First-principles data

triclinic Ta₂Ag (P-1); DFT (r2SCAN); unit cell dimension a: 3.388 Å; b: 5.478 Å; unit-cell parameter c: 6.380 Å; density ρ: 14.50 g/cc; mean NN distance: 2.759 Å; mean nearest-neighbour (NN) distance of silver for a coordination number of 14: 3.070 Å